Relaxed structures from a DFT study of Cr on Al's site in Ga3AlAs4 (P-43m)

They can include metastable forms and reference structures, such as a clean host or a free molecule. Learned potentials proposed many of the starting structures, and made any amorphous part.

A periodic cell (Al5As24CrGa18, charge +3), relaxed in r2SCAN:
48
Lattice="-5.6712 -5.6712 5.6712 -5.6712 5.6712 5.6712 -5.6712 0 -11.3425" pbc="T T T"
As -6.996 -1.32 -10.002
Ga -8.532 0.069 -8.476
As -9.914 -1.419 -7.098
As -7.094 1.441 -7.071
Cr -11.344 -5.657 -5.667
Ga -8.482 -2.819 -5.71
Al -5.683 -0.001 -5.651
Ga -8.494 2.826 -5.604
As -9.993 -4.303 -4.315
As -9.92 1.398 -4.252
As -7.09 -1.434 -4.246
As -4.262 1.424 -4.24
Ga -2.877 -0.035 -2.854
Ga -11.384 -2.817 -2.822
Ga -8.485 -0.016 -2.823
Ga -11.26 2.814 -2.81
Ga -5.685 2.825 -2.832
As -7.083 -4.242 -1.433
As -9.902 -1.44 -1.429
As -4.271 -1.404 -1.402
As -12.75 1.434 -1.428
As -7.09 1.415 -1.412
As -9.924 4.284 -1.41
Ga -8.513 -2.869 0
Al -11.316 -0.004 -0.025
Al -5.701 -0.009 0.023
Ga -8.502 2.825 -0.003
As -12.74 -1.398 1.404
As -7.118 -1.443 1.429
As -9.919 1.419 1.407
As -4.27 1.433 1.425
As -7.091 4.287 1.407
Ga -5.631 -2.816 2.817
Ga -14.14 -0.033 2.85
Ga -8.535 -0.017 2.821
Ga -11.333 2.824 2.822
Ga -5.751 2.816 2.804
As -9.93 -1.433 4.246
As -7.092 1.396 4.246
As -7.024 -4.308 4.325
Al -11.334 0.003 5.648
Ga -8.516 2.818 5.601
Ga -8.536 -2.817 5.706
Al -5.669 0.002 5.667
As -7.101 -1.411 7.094
As -9.923 1.438 7.074
Ga -8.479 0.07 8.469
As -10.026 -1.315 10.005

A periodic cell (Al5As24CrGa18, charge +3, atomic moments summing to 3.2 μB), relaxed in r2SCAN:
48
Lattice="-5.6712 -5.6712 5.6712 -5.6712 5.6712 5.6712 -5.6712 0 -11.3425" pbc="T T T"
As -7.097 1.443 -7.081
Ga -8.504 -2.826 -5.714
Al -5.678 0 -5.67
Ga -8.519 2.839 -5.654
As -9.938 -4.256 -4.267
As -9.923 1.419 -4.25
As -7.099 -1.423 -4.248
As -4.254 1.418 -4.243
Ga -8.507 -0.005 -2.854
Ga -11.371 -2.83 -2.84
Ga -2.831 -0.022 -2.833
Ga -11.311 2.834 -2.842
As -9.918 -1.427 -1.422
As -4.273 -1.415 -1.417
As -12.756 1.436 -1.427
As -7.097 1.416 -1.412
As -9.931 4.264 -1.408
Ga -8.493 -2.851 -0.007
Al -11.338 -0.009 -0.016
Al -5.672 -0.003 0.011
Ga -8.505 2.829 -0.008
As -12.751 -1.418 1.425
As -7.102 -1.428 1.426
As -1.407 -1.395 1.402
As -9.928 1.412 1.421
As -4.262 1.443 1.427
As -7.101 4.261 1.411
Ga -11.332 -2.841 2.832
Ga -5.633 -2.833 2.832
Ga -14.177 -0.024 2.822
Ga -8.494 -0.006 2.836
Ga -2.839 0.018 2.84
Ga -11.343 2.826 2.818
Ga -5.699 2.839 2.841
As -4.253 -1.394 4.248
As -12.768 1.413 4.246
As -7.076 -4.258 4.266
As -9.917 -1.422 4.257
As -7.096 1.419 4.25
Ga -8.501 2.836 5.641
Cr -5.682 -5.65 5.683
Ga -8.504 -2.829 5.701
Al -11.335 -0.008 5.663
Al -5.675 0.011 5.672
As -7.094 -1.397 7.095
As -9.921 1.436 7.08
Ga -8.507 0.017 8.5
As -9.953 -1.378 9.951

A periodic cell (Al5As24CrGa18, charge +1, atomic moments summing to 2 μB), relaxed in r2SCAN:
48
Lattice="-5.6712 -5.6712 5.6712 -5.6712 5.6712 5.6712 -5.6712 0 -11.3425" pbc="T T T"
Ga -8.511 0.026 -8.497
As -7.094 1.43 -7.079
Ga -8.496 -2.821 -5.702
Al -5.674 0.002 -5.663
Ga -8.509 2.842 -5.642
As -9.942 -4.262 -4.271
As -7.094 -1.423 -4.255
As -9.919 1.409 -4.251
Ga -11.369 -2.823 -2.828
Ga -8.495 -0.003 -2.831
Ga -2.849 -0.022 -2.841
Ga -11.305 2.835 -2.834
Ga -5.671 2.832 -2.831
As -7.092 -4.251 -1.43
As -9.915 -1.424 -1.425
As -4.27 -1.413 -1.417
As -12.757 1.427 -1.428
As -7.084 1.417 -1.414
As -9.924 4.264 -1.411
Ga -8.506 -2.845 -0.004
Al -11.336 0.001 -0.013
Al -5.679 0.002 0.013
Ga -8.507 2.832 -0.004
As -9.921 -4.249 1.423
As -12.744 -1.414 1.414
As -7.097 -1.427 1.421
As -1.404 -1.401 1.402
As -9.926 1.417 1.41
As -4.259 1.429 1.43
As -7.092 4.264 1.409
Ga -5.646 -2.824 2.825
Ga -14.166 -0.024 2.836
Ga -8.518 -0.005 2.825
Ga -11.343 2.832 2.825
Ga -5.71 2.839 2.833
As -4.252 -1.408 4.249
As -7.096 1.409 4.248
As -7.073 -4.262 4.27
As -9.92 -1.422 4.251
Ga -8.507 2.839 5.638
Cr -5.678 -5.661 5.678
Ga -8.519 -2.821 5.697
Al -11.342 0 5.66
Al -5.674 0.009 5.672
As -7.096 -1.406 7.095
As -9.925 1.428 7.078
Ga -8.506 0.03 8.496
As -9.95 -1.391 9.947

A periodic cell (Al5As24CrGa18, charge -1, atomic moments summing to 3.3 μB), relaxed in r2SCAN:
48
Lattice="-5.6712 -5.6712 5.6712 -5.6712 5.6712 5.6712 -5.6712 0 -11.3425" pbc="T T T"
As -7.114 1.413 -7.096
Al -5.692 0.004 -5.694
Ga -8.515 2.873 -5.703
Ga -8.516 -2.88 -5.648
As -7.095 -1.414 -4.264
As -9.935 1.451 -4.266
As -9.882 -4.308 -4.205
Ga -14.122 -0.03 -2.877
Ga -8.519 0.018 -2.857
Ga -2.877 0.016 -2.887
Ga -11.319 -2.876 -2.847
Ga -5.675 -2.821 -2.83
Ga -11.373 2.87 -2.846
As -7.058 -4.238 -1.381
As -9.928 -1.405 -1.426
As -4.255 -1.405 -1.426
As -12.747 1.411 -1.424
As -7.09 1.423 -1.428
As -9.922 4.257 -1.414
Ga -8.509 -2.816 -0.002
Al -11.34 0.005 0.006
Al -5.677 0.004 -0.006
Ga -8.508 2.839 -0.002
As -9.958 -4.238 1.379
As -12.76 -1.406 1.425
As -7.089 -1.407 1.424
As -9.924 1.424 1.426
As -4.267 1.411 1.42
As -7.093 4.257 1.411
As -1.46 -1.36 1.459
Ga -5.697 -2.877 2.843
Ga -11.341 -2.821 2.828
Ga -5.641 2.872 2.841
Ga -14.139 0.016 2.884
Ga -8.497 0.019 2.854
Ga -2.894 -0.03 2.874
As -7.136 -4.306 4.203
As -4.289 -1.455 4.288
As -9.922 -1.411 4.261
As -7.078 1.451 4.264
Ga -8.501 -2.876 5.641
Cr -5.674 -5.667 5.671
Al -11.325 0.006 5.692
Al -5.672 0.004 5.671
Ga -8.498 2.874 5.699
As -7.056 -1.455 7.052
As -9.9 1.414 7.094
As -9.884 -1.359 9.886

A periodic cell (Al5As24CrGa18, charge -3, atomic moments summing to 2.5 μB), relaxed in r2SCAN:
48
Lattice="-5.6712 -5.6712 5.6712 -5.6712 5.6712 5.6712 -5.6712 0 -11.3425" pbc="T T T"
As -7.112 1.407 -7.104
Al -5.697 0.013 -5.687
Ga -8.508 2.88 -5.713
Ga -8.529 -2.887 -5.641
As -7.104 -1.397 -4.262
As -9.945 1.463 -4.274
As -9.889 -4.355 -4.229
Ga -11.301 -2.897 -2.864
Ga -14.104 -0.037 -2.882
Ga -8.528 0.034 -2.86
Ga -2.88 0.012 -2.884
Ga -5.68 -2.815 -2.843
Ga -11.377 2.887 -2.843
As -15.554 -1.331 -1.457
As -7.056 -4.224 -1.375
As -9.933 -1.397 -1.428
As -4.27 -1.408 -1.422
As -12.746 1.417 -1.42
As -7.092 1.416 -1.421
As -9.925 4.265 -1.402
Ga -8.509 -2.793 -0.002
Al -11.341 0.003 0.002
Al -5.68 0.002 0.001
Ga -8.511 2.835 -0.001
As -9.958 -4.228 1.377
As -12.746 -1.411 1.425
As -7.084 -1.401 1.43
As -9.93 1.419 1.424
As -4.268 1.42 1.414
As -7.096 4.265 1.401
As -1.472 -1.341 1.463
Ga -11.338 -2.823 2.841
Ga -5.637 2.888 2.84
Ga -5.699 -2.897 2.852
Ga -14.13 0.01 2.886
Ga -8.49 0.032 2.853
Ga -2.909 -0.026 2.878
As -7.112 -4.351 4.221
As -4.299 -1.458 4.296
As -9.918 -1.395 4.259
As -7.072 1.458 4.27
Ga -8.482 -2.883 5.622
Al -11.321 0.013 5.69
Al -5.675 -0.004 5.673
Ga -8.506 2.874 5.703
Cr -5.678 5.62 5.678
As -7.046 -1.467 7.046
As -9.896 1.403 7.099

A periodic cell (Al5As24CrGa18, charge -3, atomic moments summing to 3.4 μB), relaxed in r2SCAN:
48
Lattice="-5.6712 -5.6712 5.6712 -5.6712 5.6712 5.6712 -5.6712 0 -11.3425" pbc="T T T"
As -7.081 1.386 -7.123
Al -5.671 0.014 -5.701
Ga -8.507 2.832 -5.734
Ga -8.52 -2.838 -5.63
As -7.072 -1.384 -4.257
As -9.933 1.434 -4.26
As -9.904 -4.248 -4.231
Ga -11.306 -2.841 -2.846
Ga -5.677 -2.821 -2.825
Ga -14.181 -0.071 -2.817
Ga -8.519 0.026 -2.849
Ga -2.829 0.037 -2.846
Ga -11.401 2.831 -2.832
As -7.071 -4.234 -1.383
As -9.93 -1.386 -1.401
As -4.238 -1.423 -1.416
As -12.777 1.39 -1.39
As -7.084 1.435 -1.424
As -9.931 4.244 -1.425
Ga -8.509 -2.817 0
Al -11.36 0.004 0.021
Al -5.658 0.006 -0.021
Ga -8.512 2.838 -0.002
As -9.945 -4.236 1.387
As -12.776 -1.427 1.415
As -7.085 -1.384 1.399
As -9.937 1.435 1.425
As -4.235 1.392 1.385
As -7.085 4.241 1.419
Ga -11.34 -2.823 2.825
Ga -5.704 -2.836 2.84
Ga -2.836 -0.07 2.814
Ga -14.18 0.039 2.84
Ga -8.498 0.025 2.844
Ga -5.614 2.831 2.829
As -7.104 -4.247 4.223
As -9.943 -1.384 4.254
As -4.273 -1.418 4.274
As -7.083 1.433 4.257
As -4.263 4.254 4.257
Ga -8.49 -2.835 5.621
Cr -5.678 -5.644 5.676
Al -11.344 0.012 5.7
Al -5.674 -0.006 5.671
Ga -8.509 2.83 5.729
As -7.072 -1.419 7.071
As -9.932 1.385 7.118
As -7.089 4.248 7.09

A periodic cell (Al5As24CrGa18, charge -2, atomic moments summing to 3.7 μB), relaxed in r2SCAN:
48
Lattice="-5.6712 -5.6712 5.6712 -5.6712 5.6712 5.6712 -5.6712 0 -11.3425" pbc="T T T"
As -7.075 1.392 -7.121
Al -5.661 0.012 -5.695
Ga -8.507 2.824 -5.732
Ga -8.518 -2.839 -5.628
As -7.067 -1.387 -4.253
As -9.93 1.429 -4.26
As -9.914 -4.239 -4.239
Ga -11.303 -2.839 -2.846
Ga -5.668 -2.812 -2.819
Ga -14.187 -0.062 -2.818
Ga -8.513 0.018 -2.846
Ga -2.822 0.041 -2.836
Ga -11.401 2.822 -2.833
As -7.082 -4.239 -1.395
As -9.932 -1.379 -1.4
As -4.231 -1.415 -1.415
As -12.782 1.395 -1.39
As -7.084 1.433 -1.426
As -9.929 4.248 -1.431
Ga -8.508 -2.804 -0.002
Al -11.361 0.009 0.024
Al -5.657 0.01 -0.025
Ga -8.509 2.852 -0.002
As -9.933 -4.238 1.394
As -12.783 -1.416 1.415
As -7.084 -1.379 1.397
As -9.933 1.434 1.424
As -4.232 1.396 1.388
As -7.087 4.245 1.428
Ga -11.348 -2.813 2.818
Ga -5.71 -2.838 2.843
Ga -2.83 -0.062 2.815
Ga -14.193 0.042 2.831
Ga -8.503 0.019 2.842
Ga -5.614 2.822 2.831
As -7.098 -4.241 4.234
As -9.948 -1.386 4.251
As -4.267 -1.428 4.268
As -7.085 1.429 4.258
As -4.256 4.236 4.251
Ga -8.495 -2.839 5.621
Cr -5.674 -5.661 5.673
Al -11.355 0.011 5.695
Al -5.673 -0.01 5.671
Ga -8.509 2.823 5.728
As -7.077 -1.429 7.074
As -9.94 1.393 7.119
As -7.091 4.232 7.091

A periodic cell (Al5As24CrGa18, atomic moments summing to 2.7 μB), relaxed in r2SCAN:
48
Lattice="-5.6712 -5.6712 5.6712 -5.6712 5.6712 5.6712 -5.6712 0 -11.3425" pbc="T T T"
As -7.084 1.409 -7.096
Ga -8.497 -2.845 -5.689
Al -5.663 0.001 -5.674
Ga -8.48 2.845 -5.684
As -9.94 -4.285 -4.307
As -7.095 -1.413 -4.268
As -9.92 1.442 -4.269
Ga -11.342 -2.862 -2.865
Ga -14.116 0.003 -2.886
Ga -11.338 2.873 -2.86
Ga -5.681 -2.827 -2.843
Ga -8.508 0.013 -2.847
Ga -2.845 0.001 -2.817
As -15.51 -1.376 -1.458
As -7.097 -4.247 -1.426
As -9.923 -1.423 -1.44
As -4.277 -1.413 -1.413
As -12.741 1.431 -1.443
As -7.086 1.421 -1.416
As -9.914 4.266 -1.426
Ga -8.509 -2.826 -0.002
Al -11.333 0.005 -0.019
Al -5.684 0.002 0.019
Ga -8.506 2.842 -0.002
As -9.92 -4.247 1.423
As -12.739 -1.413 1.411
As -7.093 -1.428 1.44
As -9.927 1.422 1.413
As -4.277 1.431 1.438
As -7.099 4.268 1.426
As -1.5 -1.368 1.459
Ga -11.335 -2.826 2.839
Ga -14.172 -0.001 2.814
Ga -8.507 0.014 2.844
Ga -5.672 -2.864 2.864
Ga -2.899 0.006 2.883
Ga -5.676 2.871 2.856
As -7.085 -4.281 4.31
As -9.924 -1.408 4.265
As -4.281 -1.425 4.282
As -7.095 1.443 4.268
Ga -8.524 -2.839 5.683
Al -11.354 0.006 5.674
Al -5.673 0.017 5.671
Ga -8.53 2.851 5.682
Cr -5.672 5.563 5.665
As -7.064 -1.426 7.058
As -9.928 1.411 7.096

A periodic cell (Al5As24CrGa18, charge +2, atomic moments summing to 1.4 μB), relaxed in r2SCAN with forces of up to 0.11 eV/Å left:
48
Lattice="-5.6712 -5.6712 5.6712 -5.6712 5.6712 5.6712 -5.6712 0 -11.3425" pbc="T T T"
As -7.094 1.44 -7.088
Ga -8.495 -2.825 -5.707
Al -5.675 -0.003 -5.667
Ga -8.503 2.831 -5.639
As -9.948 -4.258 -4.285
As -7.087 -1.425 -4.256
As -9.919 1.405 -4.258
Ga -11.367 -2.826 -2.838
Ga -8.502 -0.015 -2.844
Ga -2.834 -0.007 -2.842
Ga -11.295 2.823 -2.839
Ga -5.672 2.826 -2.845
As -9.914 -1.429 -1.429
As -4.254 -1.405 -1.422
As -12.75 1.435 -1.432
As -7.088 1.414 -1.43
As -9.92 4.271 -1.421
Ga -8.504 -2.853 -0.009
Al -11.328 -0.004 -0.01
Al -5.682 -0.004 0.001
Cr -0.003 0.001 0.001
Ga -8.5 2.82 -0.009
As -9.918 -4.251 1.418
As -12.751 -1.404 1.413
As -7.093 -1.434 1.413
As -1.394 -1.383 1.394
As -9.914 1.416 1.413
As -4.258 1.438 1.419
As -7.092 4.271 1.407
Ga -5.643 -2.83 2.829
Ga -14.175 -0.008 2.825
Ga -8.506 -0.016 2.827
Ga -2.844 0.022 2.834
Ga -11.337 2.826 2.826
Ga -5.71 2.829 2.827
As -9.922 -1.421 4.243
As -4.246 -1.404 4.243
As -12.761 1.42 4.234
As -7.086 1.403 4.242
As -7.064 -4.259 4.277
Ga -8.508 2.819 5.621
Ga -8.515 -2.821 5.69
Al -11.339 -0.003 5.654
Al -5.669 0.001 5.667
As -7.094 -1.401 7.089
As -9.918 1.436 7.078
Ga -8.495 0.024 8.495
As -9.951 -1.375 9.943

A periodic cell (Al11As48CrGa36, charge +1, atomic moments summing to 2 μB), relaxed in r2SCAN:
96
Lattice="5.6712 11.3425 5.6712 5.6712 5.6712 -11.3425 -5.6712 11.3425 -5.6712" pbc="T T T"
As 1.405 18.417 -15.607
Ga 2.842 11.343 -14.17
Ga 0.02 14.178 -14.173
As 4.255 12.764 -12.756
As 4.253 18.437 -12.758
As 4.249 24.094 -12.761
As 1.415 15.6 -12.749
Cr 5.67 5.68 -11.335
Ga 2.831 8.515 -11.316
Al 0.003 11.346 -11.335
Al 5.671 11.351 -11.34
Ga -2.829 14.184 -11.344
Ga 2.842 14.181 -11.335
Al 0 17.018 -11.336
Al 5.671 17.01 -11.34
Ga 2.833 19.847 -11.337
Al 5.668 22.681 -11.343
As 4.253 9.938 -9.922
As 1.416 12.764 -9.925
As 7.086 12.766 -9.925
As -1.417 15.601 -9.925
As 4.254 15.604 -9.921
As 1.415 18.432 -9.922
As 7.089 18.437 -9.921
As 4.256 21.268 -9.925
As 7.086 24.093 -9.924
Ga 2.826 5.691 -8.501
Ga -0.004 8.513 -8.497
Ga 5.647 8.512 -8.5
Ga -2.834 11.363 -8.511
Ga 2.831 11.352 -8.499
Ga 0.002 14.187 -8.508
Ga 5.664 14.177 -8.509
Ga 2.831 17.016 -8.504
Ga 8.498 16.993 -8.513
Ga 5.667 19.849 -8.501
Ga 2.836 22.682 -8.508
As 4.25 7.088 -7.081
As 1.415 9.93 -7.086
As 7.089 9.919 -7.09
As -1.412 12.759 -7.089
As 4.253 12.764 -7.084
As 1.412 15.603 -7.083
As 7.076 15.6 -7.085
As 4.249 18.432 -7.086
As 9.937 18.415 -7.072
As 1.413 21.27 -7.09
As 7.09 21.265 -7.087
As 4.256 24.103 -7.094
Al 0.003 5.676 -5.665
Ga 2.832 8.515 -5.667
Al 0.005 11.347 -5.669
Al 5.669 11.343 -5.678
Ga -2.83 14.184 -5.693
Ga 2.83 14.18 -5.672
Ga 8.496 14.173 -5.692
Al -0.009 17.016 -5.67
Al 5.661 17.016 -5.67
Ga 2.828 19.85 -5.676
Ga -2.833 8.507 -5.647
As 1.415 7.092 -4.252
As -1.408 9.929 -4.254
As 4.257 9.931 -4.257
As 1.418 12.761 -4.254
As 7.09 12.761 -4.253
As -1.421 15.59 -4.251
As 4.249 15.6 -4.256
As 9.936 15.614 -4.271
As 7.077 18.432 -4.252
As 4.245 21.265 -4.251
As 1.414 18.434 -4.247
Ga 0.023 2.843 -2.835
Ga 2.841 5.68 -2.838
Ga 0.005 8.509 -2.827
Ga 5.669 8.509 -2.839
Ga -2.828 11.323 -2.826
Ga 2.836 11.344 -2.838
Ga 0.004 14.176 -2.835
Ga 5.663 14.179 -2.841
Ga 2.831 17.011 -2.832
Ga -0.024 19.848 -2.84
As 1.418 4.267 -1.415
As 4.255 7.093 -1.415
As 1.419 9.933 -1.415
As 4.253 12.761 -1.419
As 1.415 15.597 -1.412
As 7.086 15.593 -1.421
As 4.245 18.433 -1.413
As 1.396 21.287 -1.398
Ga 2.831 8.506 -0.004
Al 5.67 11.345 -0.008
Ga 2.838 14.177 0
As 4.254 9.93 1.408
As 7.086 12.761 1.41
As 4.254 15.593 1.422
Ga 2.825 5.666 2.827

A periodic cell (Al11As48CrGa36, charge -1, atomic moments summing to 3.2 μB), relaxed in r2SCAN:
96
Lattice="5.6712 11.3425 5.6712 5.6712 5.6712 -11.3425 -5.6712 11.3425 -5.6712" pbc="T T T"
As 1.453 18.367 -15.552
As 1.425 15.587 -12.751
Ga 2.837 14.159 -11.342
Al 0 17.003 -11.347
Ga 2.841 19.852 -11.339
As 4.261 9.881 -9.933
As 1.423 12.742 -9.921
As -1.415 15.582 -9.929
As 4.259 15.578 -9.926
As 1.418 18.421 -9.929
As 4.256 21.281 -9.93
Ga 5.705 8.466 -8.513
Ga 2.844 11.306 -8.516
Ga -0.003 14.161 -8.505
Ga 5.679 14.161 -8.502
Ga 2.842 17.003 -8.512
Ga -0.001 19.839 -8.507
Ga 5.67 19.854 -8.514
Ga 2.836 22.689 -8.504
Ga 5.644 25.551 -8.516
As 4.25 7.079 -7.085
As 1.414 9.911 -7.087
As 7.088 9.927 -7.083
As -1.419 12.744 -7.092
As 4.25 12.741 -7.093
As 1.42 15.586 -7.095
As 7.088 15.592 -7.094
As 4.258 18.424 -7.096
As 9.883 18.379 -7.124
As 1.413 21.266 -7.09
As 7.09 21.268 -7.097
As 4.257 24.1 -7.085
Ga 2.838 8.494 -5.669
Al -0.004 11.331 -5.672
Al 5.672 11.337 -5.667
Ga 2.836 14.167 -5.673
Al 0.004 17.002 -5.676
Al 5.679 17.009 -5.676
Ga 2.835 19.84 -5.68
Ga 8.513 19.809 -5.709
Al 5.685 22.682 -5.691
Ga -2.847 14.132 -5.638
Ga 8.521 14.209 -5.642
As 4.252 9.92 -4.251
As 1.414 12.75 -4.254
As 7.085 12.756 -4.257
As -1.413 15.595 -4.256
As 4.256 15.594 -4.262
As 1.414 18.422 -4.264
As 7.091 18.419 -4.253
As 4.286 21.254 -4.295
As 1.421 7.072 -4.246
As -1.41 9.916 -4.249
As 9.892 15.643 -4.211
Ga 2.869 22.653 -2.873
Ga 2.826 5.633 -2.827
Ga -0.001 8.49 -2.835
Ga -2.8 11.342 -2.8
Ga 2.833 11.335 -2.83
Ga 0.004 14.18 -2.832
Ga 5.667 14.171 -2.837
Ga -2.823 17.017 -2.824
Ga 2.84 17.015 -2.841
Ga 8.472 16.989 -2.8
Ga 5.672 19.837 -2.849
Ga 0.034 19.879 -2.83
As 1.463 21.302 -1.454
As 1.408 4.208 -1.41
As -1.414 7.068 -1.414
As 4.25 7.069 -1.423
As 1.419 9.908 -1.415
As -1.391 12.762 -1.392
As 4.251 12.755 -1.416
As 1.415 15.608 -1.418
As 7.052 15.585 -1.386
As 4.262 18.423 -1.418
As -1.409 18.458 -1.414
Al -0.001 5.636 -0.001
Ga 2.842 8.49 0.006
Al 0.001 11.327 -0.001
Al 5.669 11.337 0.004
Ga 2.831 14.183 -0.004
Ga 8.495 14.165 -0.001
Al 0.004 17.037 0
Al 5.656 17.01 0.014
Ga 2.833 19.873 -0.034
Cr 0.002 22.675 -0.001
As 1.414 7.067 1.413
As 4.25 9.922 1.414
As 7.089 12.746 1.42
As 1.391 12.764 1.388
As 4.246 15.596 1.418
As 1.415 18.46 1.412
Ga 2.803 11.354 2.801
Ga 5.633 14.135 2.843
Ga 2.823 17.017 2.823

A periodic cell (Al11As48CrGa36, charge -2, atomic moments summing to 3.7 μB), relaxed in r2SCAN:
96
Lattice="5.6712 11.3425 5.6712 5.6712 5.6712 -11.3425 -5.6712 11.3425 -5.6712" pbc="T T T"
Cr 0.007 16.999 -17
As 1.413 15.592 -12.783
Ga 2.823 14.175 -11.361
Al -0.005 16.997 -11.361
Ga 2.843 19.854 -11.341
As 4.261 9.896 -9.936
As 1.419 12.748 -9.931
As -1.424 15.585 -9.933
As 4.256 15.58 -9.933
As 1.414 18.419 -9.937
As 4.259 21.271 -9.925
Ga 5.721 8.493 -8.513
Ga 2.845 11.316 -8.526
Ga -0.019 14.15 -8.512
Ga 5.689 14.177 -8.499
Ga 2.839 17.001 -8.516
Ga -0.002 19.836 -8.507
Ga 5.678 19.847 -8.514
Ga 2.83 22.675 -8.495
Ga 5.62 25.514 -8.514
As 4.258 7.073 -7.109
As 1.411 9.915 -7.098
As 7.088 9.944 -7.064
As -1.436 12.744 -7.087
As 4.254 12.746 -7.097
As 1.416 15.573 -7.106
As 7.114 15.585 -7.086
As 4.264 18.414 -7.097
As 1.412 21.253 -7.08
As 7.076 21.279 -7.096
As 4.242 24.077 -7.061
Ga 2.832 8.478 -5.693
Al -0.016 11.327 -5.678
Al 5.657 11.332 -5.655
Ga 2.837 14.164 -5.675
Al 0.018 17.004 -5.688
Al 5.695 17 -5.678
Ga 2.852 19.834 -5.674
Ga 8.519 19.828 -5.727
Al 5.672 22.671 -5.678
Ga -2.839 14.164 -5.624
Ga 8.517 14.17 -5.615
As 1.413 7.076 -4.254
As -1.438 9.92 -4.261
As 4.239 9.9 -4.258
As 1.408 12.748 -4.258
As -1.392 15.616 -4.258
As 4.265 15.583 -4.263
As 1.432 18.402 -4.28
As 7.118 18.409 -4.266
As 4.283 21.25 -4.273
As 7.062 12.73 -4.24
As -4.244 12.766 -4.246
As 9.917 15.576 -4.242
Ga -0.017 8.504 -2.851
Ga 5.688 19.817 -2.864
Ga 2.818 5.644 -2.828
Ga 2.83 11.329 -2.834
Ga -2.846 11.385 -2.848
Ga 0.002 14.183 -2.832
Ga 5.669 14.164 -2.822
Ga 8.514 16.947 -2.842
Ga -2.818 17.015 -2.82
Ga 2.85 17.003 -2.844
Ga 0.059 19.844 -2.826
Ga 2.83 22.618 -2.83
As 1.409 4.224 -1.412
As -1.421 7.074 -1.423
As 4.247 7.075 -1.419
As 1.412 9.909 -1.419
As 4.248 12.743 -1.408
As -1.4 12.758 -1.402
As 1.42 15.6 -1.416
As 7.068 15.579 -1.39
As -1.411 18.445 -1.414
As 4.283 18.406 -1.431
As 1.428 21.252 -1.422
Ga 2.83 19.843 -0.054
Al -0.002 5.651 -0.004
Ga 2.845 8.506 0.016
Al 0.001 11.336 -0.002
Al 5.668 11.328 0.02
Ga 8.481 14.147 0.014
Ga 2.832 14.177 0.004
Al 0.003 17.028 0
Al 5.665 17 -0.001
As 1.419 7.072 1.417
As 4.259 9.914 1.441
As 7.08 12.738 1.442
As 1.402 12.752 1.399
As 4.248 15.607 1.404
As 1.415 18.446 1.414
Ga 2.85 11.382 2.847
Ga 5.619 14.155 2.845
Ga 2.819 17.011 2.818
As 4.255 12.75 4.253

A periodic cell (Al11As48CrGa36, atomic moments summing to 2.6 μB), relaxed in r2SCAN:
96
Lattice="5.6712 11.3425 5.6712 5.6712 5.6712 -11.3425 -5.6712 11.3425 -5.6712" pbc="T T T"
Ga 2.834 11.355 -14.176
Ga 0.007 14.189 -14.174
As 4.248 24.112 -12.757
As 1.424 15.598 -12.746
Al -0.016 11.363 -11.332
Ga 2.84 14.179 -11.334
Al 0.003 17.019 -11.34
Al 5.669 17.019 -11.343
Ga 2.834 19.86 -11.339
Al 5.67 22.702 -11.339
As 4.257 9.915 -9.934
As 1.419 12.761 -9.919
As 7.085 12.766 -9.926
As -1.415 15.602 -9.925
As 4.256 15.605 -9.922
As 1.415 18.439 -9.923
As 7.063 18.457 -9.946
As 4.245 21.29 -9.928
Ga 2.849 5.682 -8.525
Ga 0 8.514 -8.507
Ga 5.679 8.482 -8.524
Ga 2.842 11.335 -8.509
Ga -2.846 11.351 -8.484
Ga 0.003 14.187 -8.505
Ga 5.671 14.184 -8.503
Ga 2.834 17.022 -8.504
Ga 8.47 17.041 -8.536
Ga 5.657 19.868 -8.509
Ga 2.829 22.701 -8.504
As 4.256 7.09 -7.087
As 1.417 9.93 -7.086
As 7.085 9.923 -7.097
As -1.408 12.765 -7.083
As 4.252 12.763 -7.09
As 1.413 15.61 -7.081
As 7.083 15.615 -7.092
As 4.25 18.442 -7.086
As 9.858 18.468 -7.128
As 1.41 21.281 -7.086
As 7.058 21.301 -7.094
As 4.248 24.114 -7.084
Ga 2.832 2.843 -5.668
Al 0.015 5.681 -5.679
Ga -2.81 8.504 -5.657
Ga 2.837 8.511 -5.67
Al 0.007 11.347 -5.665
Al 5.674 11.349 -5.679
Ga -2.841 14.162 -5.662
Ga 2.834 14.184 -5.672
Ga 8.516 14.208 -5.674
Al -0.003 17.027 -5.662
Al 5.667 17.024 -5.671
Ga 2.832 19.862 -5.67
Ga 8.475 19.879 -5.691
As 4.257 9.936 -4.258
As 1.419 12.768 -4.251
As 7.09 12.777 -4.262
As -1.42 15.599 -4.253
As 4.251 15.607 -4.256
As 9.976 15.62 -4.269
As 7.085 18.442 -4.261
As 1.426 7.086 -4.248
As -1.393 9.924 -4.242
As -4.225 12.694 -4.235
As 1.412 18.454 -4.242
As 4.244 21.279 -4.244
Ga 2.839 5.665 -2.826
Ga 0.016 8.506 -2.824
Ga 5.668 8.514 -2.836
Ga -2.8 11.331 -2.805
Ga 2.839 11.349 -2.833
Ga 0.006 14.189 -2.831
Ga 5.668 14.187 -2.838
Ga 2.837 17.027 -2.835
Ga 0 19.878 -2.807
As 1.412 4.245 -1.41
As -1.41 7.091 -1.41
As 4.255 7.094 -1.412
As 1.425 9.934 -1.407
As -1.405 12.774 -1.404
As 4.253 12.769 -1.414
As 1.415 15.618 -1.417
As 7.098 15.604 -1.428
As 4.267 18.432 -1.418
As 1.427 21.276 -1.349
Cr -0.029 0.075 -0.044
Al 0.002 5.669 0.003
Ga 2.843 8.514 0.011
Al 5.669 11.354 0.006
Ga 2.834 14.196 -0.004
As 4.253 9.944 1.427
As 7.083 12.768 1.428
As 4.251 15.624 1.402
As 1.42 18.439 1.42
Ga 2.832 5.676 2.834
Ga 5.65 14.196 2.826
